When the monoclinic HfO2 (P21/c) (001) surface (bare, lowest termination found) is calculated with r²SCAN+rVV10 (remark: not checked against measurements), the surface energy is 1.95 J/m².
When the (111) surface of ferroelectric orthorhombic ZrO2 (Pca2_1) (polar axis c, bare, lowest termination found, mean of both sides, with O²⁻ added on the polarization's positive face and O²⁻ taken off on its negative one) is calculated with r²SCAN+rVV10 (remark: not checked against measurements), the surface energy is 1.51 J/m².
We ran r²SCAN+rVV10 on the monoclinic Hf0.5Zr0.5O2 (P21/c) (111) surface (bare, lowest termination found) (remark: not checked against measurements) and found that its surface energy is 1.64 J/m².